At the PET-OMAD-S+D3(BJ) (machine-learned potential) level, YScAlN3 [P3m1] shows a formation energy per atom of -1.77 eV per atom.
According to WC+SOC, LiPd [P-6m2] (biaxially strained by +3% in the (10-10) plane, cell otherwise fixed) has a calculated E_gap of 0.00 eV.
According to PBEsol, a sheet of Bi2Sb2SeTe5 (uniaxial strain ε_xx = +3%, x ∥ shortest lattice vector) has an ionization potential of 5.24 eV.
At the revPBE level, CoAg [P-6m2] (spin polarisation off) (remark: doubtful: it includes the strain energy of another functional's geometry) shows a total energy with respect to the ferromagnetically initialised solution of 426.3 meV per Co atom.